DFT results

r2SCAN molecular dynamics run on fluorinated monoclinic HfO2(-111), with 18.3 F per nm², after adding 3.1 HF per nm², one impact of a neutral 25 eV Ar atom, incident along the normal, aimed at a point 0.1 Å from the highest Hf atom, on a line that passes 0.82 Å from F 1.7 Å above the top and 0.10 Å from Hf at the top, slab at 0 K, depths below the host's highest atom, negative above it (remark: the total energy wasn't well conserved; one trajectory, not a mean) finished: slab KE at t = 53 fs = 11.13 eV, slab KE at t = 64.9 fs = 10.53 eV, slab KE at t = 76.9 fs = 9.92 eV, slab KE at t = 88.9 fs = 8.30 eV, slab KE at t = 129.1 fs = 8.64 eV, slab KE at t = 290.1 fs = 8.27 eV
r2SCAN molecular dynamics run on Si(100)-(2×1), with one Br on each dimer atom, one impact of a neutral 25 eV Br atom, incident along the normal, on a line that passes 0.93 Å from Br 2.1 Å above the top and 0.70 Å from Si at the top, slab at 0 K, depths below the host's highest atom, negative above it (remark: one trajectory, not a mean) finished: slab KE at t = 1.2 fs = 0.00 eV, slab KE at t = 9.2 fs = 0.00 eV, slab KE at t = 17.3 fs = 0.00 eV, slab KE at t = 25.4 fs = 0.02 eV, slab KE at t = 34.1 fs = 1.14 eV, slab KE at t = 37 fs = 3.26 eV
r2SCAN molecular dynamics run on rearranged form of amorphous Si3N4 with F and NH, one impact of a neutral 35 eV Ar atom, incident along the normal, on a line that passes 1.77 Å from H 0.7 Å above the top and 1.30 Å from N at the top, slab at 0 K, depths below the host's highest atom, negative above it (remark: one trajectory, not a mean; a learned potential made the glass) finished: slab KE at t = 1 fs = 0.00 eV, slab KE at t = 6 fs = 0.00 eV, slab KE at t = 11 fs = 0.04 eV, slab KE at t = 16.3 fs = 0.73 eV, slab KE at t = 22.1 fs = 3.79 eV, slab KE at t = 29.1 fs = 9.79 eV